{"compound": "VNi5", "space_group": "Cmmm", "method": "DFT-HSE06", "mean atomic volume [Å³ per atom]": 10.7}
{"compound": "InGa2P3", "space_group": "Cmc21", "method": "PET-MAD-S 1.6 (machine-learned potential)", "mean atomic volume [Å³ per atom]": 21.9}
{"compound": "Hg6SeTe5", "space_group": "Pmm2", "method": "DFT-HSE06", "mean atomic volume [Å³ per atom]": 34.3}
{"compound": "C1 Ga3 Ge1 N3", "space_group": "Pm, no. 6", "system": "at p = 3 GPa", "method": "DFT-PBEsol", "mean atomic volume [Å³ per atom]": 11.3}